Calculated properties

## MgCu₂Si₂ (space group I4/mmm, no. 139), (103) face
r2SCAN results
work function φ: 4.58 eV

## Fe₅Rh₃O₁₂ (space group P1, no. 1)
r2SCAN results
net spin moment: 0.25 μB per atom

## Ba₂SnBr₆ (space group Pnma, no. 62)
HSEsol results
computed bandgap energy: 3.87 eV

## Tl2CuBeCl6 (space group P21/m)
r²SCAN+rVV10 results
cell volume per atom: 24.9 Å³ per atom

## KSi (space group P-43n)
r2SCAN results
clamped-ion permittivity ε∞ computed with the r2SCAN functional: 5.43

## Ba₂YO₃Cl (space group P4/nmm, no. 129)
HSE06 results
computed direct gap Eg^dir: 4.95 eV

## TaVH₂Se₄ (space group P6̄m2, no. 187)
r²SCAN+rVV10 results
net spin moment: 0.00 μB per atom

## RbFeSe₂ (space group C2/c, no. 15)
r2SCAN results
volumetric mass density: 4.10 g/cm^3
formation energy ΔEcp relative to the most competing phases: -56 meV/atom
cohesion energy: 3.57 eV atom⁻¹

## RbTl₂AlF₆ (space group Fm3̄m, no. 225)
DD-r²SCANH with spin-orbit coupling results
computed bandgap energy: 7.62 eV

## BeB₂O₃F₂ (space group R3, no. 146)
PBE results
volumetric mass density: 2.82 g/cm^3
formation energy ΔEcp relative to the most competing phases: 74 meV/atom
cohesion energy: 6.12 eV atom⁻¹

## PbGeTeS (space group Pmn2₁, no. 31)
PBE results
volumetric mass density: 6.55 g/cm^3
formation energy ΔEcp relative to the most competing phases: 33 meV/atom
cohesion energy: 3.34 eV atom⁻¹

## KSrIr₄Ge₄ (space group P4/mmm, no. 123)
r2SCAN results
volumetric mass density: 9.95 g/cm^3
cohesion energy: 5.21 eV atom⁻¹
DOS at the Fermi level: 0.25 per eV per atom